We ran HSE06 on Sr2SbI (space group R-3m) and found that its elastic Debye temperature is 169.2 K.

We ran HSE06 on orthorhombic TiAl2 (space group Cmmm, #65) and found that its density of states within about 0.2 eV of the Fermi level is 0.301 states/eV per atom.

We ran LDA on tetragonal In2WO6 (space group I-42m, #121) and found that its bulk modulus is 161 GPa.

When orthorhombic Mg3YLu2Rh2Au (space group Amm2, #38) is calculated with PBEsol, the volume is 20.1 Å³ per atom.

When monoclinic C7H8N4Te (space group P2_1, #4) is calculated with rVV10, the bulk modulus is 8 GPa.

When trigonal IrRu4Ag3 (space group P3m1, #156) is calculated with PBEsol, the density is 13.14 g/cm³, the mean distance to the nearest neighbour is 2.653 Å, the lattice constant a is 2.729 Å, the lattice constant c is 18.02 Å and the mean distance from the Ru site to its 12 nearest neighbours is 2.688 Å.

When Ga3AlSe3S (space group P3m1) (+1.5% biaxial strain in the (0001) plane) is calculated with rev-vdW-DF2, the volume is 24.7 Å³ per atom.

We ran WC on cubic tantalum metal (Ta) (space group Pm-3n, #223) and found that its density of states within about 0.2 eV of the Fermi level is 1.056 states/eV per atom.